Simulation summary

When cubic Be4FeSi (F-43m) is calculated with DD-RSH-CAM, the calculated width of the largest electronic gap close to E_F is 1.111 eV and the calculated energy gap between occupied and unoccupied states is 1.111 eV. When monoclinic Sr4O3F2 (C2/m) is calculated with PBEsol+D3, the cell volume per atom is 18.4 Å³ per atom. When monoclinic CaMg5La2 (C2/m) is calculated with rMS-RPBEl, the density of states N(E) averaged over approximately E_F ± 0.4 eV is 0.835 states/eV per atom. We ran PBEsol on a La_{Ca} center in hexagonal CaC6 (P63/mmc) (site fraction 1/8) and found that its density of states N(E) averaged over approximately E_F ± 0.4 eV is 0.209 states/eV per atom.